Calculated properties

monoclinic HfO2 in P21/c, interstitial H next to interstitial H, charge +1, spin 1/2, about C1 symmetry, nucleus: Hf with 7 O at 2.10 to 2.23 Å and 1 H at 2.37 Å, with the most spin; r²SCAN on HSE06 geometries (remark: hardly checked against measurements for such a metal; this charge is never the stable one; the orbital term is left out, and may be large; the isotropic part lacks core polarization); isotropic ¹⁷⁷Hf hyperfine coupling a: -19.4 MHz; axial ¹⁷⁷Hf hyperfine coupling b (A∥ = a + 2b): 5.37 MHz
ordered Hf0.5Zr0.5O2 in Pc, C incorporated on the O sublattice, polar orthorhombic phase, Hf and Zr in alternate (001) planes, charge -1, spin 1/2, on the O site with 2 Hf and 2 Zr at a mean 2.19 Å, about C1 symmetry, nucleus: Hf with 6 O at 2.08 to 2.31 Å and 1 C at 2.23 Å, 2.23 Å from the atom with the most spin; DD-PBE0 on HSE06 geometries (remark: this charge is never the stable one; the isotropic part lacks core polarization); isotropic ¹⁷⁷Hf hyperfine coupling a: 76.7 MHz; axial ¹⁷⁷Hf hyperfine coupling b (A∥ = a + 2b): 11.5 MHz